First-principles data

[r²SCAN+rVV10] Sr₂MnGaTe₅ [#36]: nearest neighbours (Ga–Te) = 2.57 Å, nearest neighbours (Mn–Te) = 2.75 Å, nearest neighbours (Sr–Te) = 3.23 Å
[r2SCAN] Hf3Zn2Ga2 [Immm]: nearest neighbours (Zn–Zn) = 2.39 Å, nearest neighbours (Zn–Ga) = 2.47 Å, nearest neighbours (Hf–Ga) = 2.84 Å, nearest neighbours (Hf–Zn) = 2.89 Å
[r2SCAN] Mn₂AuC [#194]: nearest neighbours (Mn–C) = 2.00 Å, nearest neighbours (Mn–Au) = 2.78 Å
[r2SCAN] LaSc₂Mg₉ [#166]: nearest neighbours (Mg–Mg) = 2.90 Å, nearest neighbours (Sc–Mg) = 3.36 Å, nearest neighbours (La–Mg) = 3.44 Å
[r2SCAN] Fe₃Co₂Al₃ [#160]: nearest neighbours (Fe–Co) = 2.43 Å, nearest neighbours (Co–Al) = 2.44 Å, nearest neighbours (Fe–Al) = 2.44 Å, nearest neighbours (Fe–Fe) = 2.44 Å
[r2SCAN] Ba₃LaSb₂O₉ [#164]: nearest neighbours (Sb–O) = 1.99 Å, nearest neighbours (La–O) = 2.34 Å, nearest neighbours (Ba–O) = 2.95 Å
[r2SCAN] VNi₂Pt₂ [#12]: nearest neighbours (Ni–Ni) = 2.52 Å, nearest neighbours (Ni–Pt) = 2.57 Å, nearest neighbours (V–Ni) = 2.57 Å
[r2SCAN] Y2Rh6C [Fm-3m]: nearest neighbours (Rh–C) = 2.07 Å, nearest neighbours (Y–Rh) = 2.88 Å
[r2SCAN] TiPd₃Zn [#15]: nearest neighbours (Pd–Zn) = 2.62 Å, nearest neighbours (Ti–Pd) = 2.62 Å
[r2SCAN] HfZr₃Ni₂ [#99]: nearest neighbours (Hf–Ni) = 2.74 Å, nearest neighbours (Zr–Ni) = 2.78 Å
[r²SCAN+U+rVV10] FeNpBr6 [P-31m]: nearest neighbours (Fe–Br) = 2.64 Å, nearest neighbours (Np–Br) = 2.77 Å
[r2SCAN] monoclinic Eu₂O₃: nearest neighbours (Eu–O) = 2.23 Å
[r2SCAN] Gd₂GaGe [#38]: nearest neighbours (Ga–Ge) = 2.59 Å, nearest neighbours (Gd–Ga) = 3.05 Å, nearest neighbours (Gd–Ge) = 3.05 Å
[r2SCAN] Mg₂Hg₂SF₆ [#227]: nearest neighbours (Mg–F) = 2.02 Å, nearest neighbours (Hg–S) = 2.32 Å
[r2SCAN] Y4Rh3Si [Pmm2]: nearest neighbours (Rh–Si) = 2.51 Å, nearest neighbours (Rh–Rh) = 2.75 Å, nearest neighbours (Y–Rh) = 2.87 Å
[r2SCAN] Ag₃IrF₈ [#5]: nearest neighbours (Ir–F) = 1.91 Å, nearest neighbours (Ag–F) = 2.12 Å